When W_Al in wurtzite AlN (No. 186) (charge -1, spin 2, about Cs symmetry, nucleus: Al with 4 N at 1.85 to 1.90 Å, 3.17 Å from the atom with the most spin, mean of 2 alike) is calculated with PBEsol on HSE06 geometries (remark: sensitive to the k-mesh; the isotropic part lacks core polarization), the ²⁷Al Fermi contact coupling A_iso is 9.10 MHz and the ²⁷Al dipolar hyperfine coupling b (A∥ = a_iso + 2b) is 0.56 MHz.